Computed values

Compound & Space group & Case & Functional & Remark & Result \\
\hline
tetragonal BeCaSnSiP$_{4}$ & I-4 & - & DFT (PBEsol) & - & electron band mass 0.30 mₑ \\
monoclinic HfMo$_{2}$PtS$_{8}$ & C2/m & - & DFT (r2SCAN) & - & volume per atom 20.3 Å^3/atom \\
IrAl6Si2 & P-62m & - & DFT (r2SCAN) & - & ab-plane electron-phonon resistivity at 300 K 19.49 micro-ohm cm; e-ph resistivity at 300 K (I ∥ c) 8.640 micro-ohm cm; λ$_{ep}$ 0.321; electron MFP at 300 K 14.21 nm \\
Ba2LuWO6 & C2/m & - & PET-OMAD-S (machine-learned potential) & without LO-TO splitting & highest optical phonon frequency at Γ 752 1/cm \\
trigonal silver aluminium sulfide (AgAlS$_{2}$) & P3m1 & - & r²SCAN-L & - & enthalpy of formation -0.83 eV per atom \\
tetragonal TiHfNiAu & P4mm & - & r²SCAN-L & - & enthalpy of formation -0.37 eV per atom \\
monoclinic BiGaO$_{3}$ & Cm & +2% biaxial strain in the (001) plane & DFT (PBEsol) & - & total energy per atom referenced to zero strain 6.409 meV/atom; average in-plane stress (tensile positive) 3.894 GPa \\
CaY2P & R-3m & - & HISS+SOC & - & calculated E$_{g}$ 0.00 eV \\
hexagonal MnCuGa & P6$_{3}$/mmc & +2.4% biaxial strain in the (11-20) plane & HSEsol & - & calculated E$_{g}$ 0.00 eV \\
tetragonal BaPdGe$_{3}$ & I4mm & -3% uniaxial strain along [110], other dimensions held & DFT (LDA) & - & calculated E$_{g}$ 0.00 eV \\
AgHS & Aem2 & -1.5% biaxial strain in the (100) plane & DFT (LDA) & doubtful: it relaxed to a cell whose proportions differ from the given one's by over 8% & volume per atom 16.7 Å^3/atom \\
LiPdP & F-43m & on the lattice of CuPdP & DFT (PBEsol) & - & density of states within about 0.2 eV of the Fermi energy 0.501 states/eV per atom; mean Fermi velocity ⟨v$_{F}$⟩ 7.395 10⁵ m/s; ħω_p (directional average) 7.337 eV; directionally averaged resistivity–mean free path product 7.146 10⁻¹⁶ Ω m² \\
trigonal Sn$_{3}$Se$_{4}$Te$_{2}$ & P3m1 & - & HSE06+D3(BJ) & - & enthalpy of formation -0.32 eV per atom \\
cubic Ba$_{2}$MnTeO$_{6}$ & Fm-3m & -0.75% biaxial strain in the (001) plane & DFT (PBEsol) & not the ground state & net magnetization 0.50 μB per atom \\
rhombohedral Se$_{4}$O$_{9}$ & R-3 & - & rVV10 & - & volume per atom 13.0 Å^3/atom \\
chalcopyrite BeCN$_{2}$ & I-42d & - & HSE06+BSE & - & refractive index at 589 nm including excitonic effects 2.164 \\
tetragonal V$_{3}$Ni$_{2}$ & I4/mmm & +2% uniaxial strain along [001], other dimensions held & PET-OMat-S (machine-learned potential) & - & lowest optical-branch frequency at the BZ center (negative for an imaginary mode) 106.2 1/cm \\
triclinic CsZnInBr$_{5}$Cl & P1 & - & DFT (r2SCAN) & - & electron band mass 0.69 mₑ \\
TiHfIr2 & P4/mmm & - & DFT (PBEsol) & - & lowest optical-branch frequency at the BZ center (negative for an imaginary mode) 83.66 1/cm; ab-plane electron-phonon resistivity at 300 K 22.78 micro-ohm cm; e-ph resistivity at 300 K (I ∥ c) 21.46 micro-ohm cm; λ$_{ep}$ 0.547; electron MFP at 300 K 5.945 nm \\
tetragonal BaNiPF & P4/nmm & - & hybrid DFT (HSE06) & - & volume per atom 19.0 Å^3/atom \\
antiperovskite Ti$_{3}$InN & - & - & PBEsol+DMFT & - & maximum PM-phase persistent d-shell moment 0.271 μB; maximum equal-time d-shell moment 1.624 μB; quasiparticle mass renormalization 1.338 \\
orthorhombic Hf$_{2}$TaAlC$_{4}$ & Pmmm & - & SevenNet-l3i5 (machine-learned potential) & - & bulk modulus B 238 GPa \\
triclinic Ba$_{4}$Sn$_{2}$SeS$_{7}$ & P1 & - & DFT (r2SCAN) & - & electron band mass 0.53 mₑ \\
orthorhombic SrGa$_{2}$Se$_{2}$Te$_{2}$ & Cccm & - & PBEsol+D3 & doubtful: it includes the strain energy of another functional's geometry & enthalpy of formation -0.87 eV per atom \\